yttrium rhodium silicide (YRh₃Si₂) (Imma) by r2SCAN → calculated band gap 0.0 eV
Fm-3m Ag(100) on I4/mmm OsAl2(001) by r²SCAN+rVV10 (remark: this method failed a lab check: work of separation) → work of separation 2.29 J/m²
Y₂C(0001) on an AlN(0001)A substrate by r²SCAN+rVV10 (remark: this method failed a lab check: work of separation) → work of separation 2.79 J/m²
bilayer with GaSe on top of ZnPS₃ by r²SCAN+rVV10 → binding energy 13.0 meV/Å², spacing 3.58 Å, interface dipole 0.0281 eV
Pt2Si on AlGaAs2(110) by r²SCAN with HSE06 band edges (remark: this method failed a lab check: a barrier's change between two contacts on one III–V crystal; this method failed a lab check: a barrier's change between two nitrides or other such compounds on Si or Ge) → electron barrier 0.942 eV, hole barrier 0.798 eV
Cu₂ZnGeSe₄(101) on top of HfSe₂(0001) by r²SCAN+rVV10 with HSE06 band edges → valence offset (film less substrate) 0.158 eV, conduction offset (film less substrate) -0.0459 eV
FeGa₃(111) covered by MoP(101̄1), coincidence cell 2 by r²SCAN+rVV10 with HSE06 band edges (remark: this method failed a lab check: a barrier's change between two metals on one substrate) → electron barrier 0.185 eV, hole barrier 0.736 eV
P63/mmc Na3As(10-10) on I-42m Zr3GeO8(103) by r²SCAN+rVV10 with HSE06 band edges → valence offset (film less substrate) 3.43 eV, conduction offset (film less substrate) -1.57 eV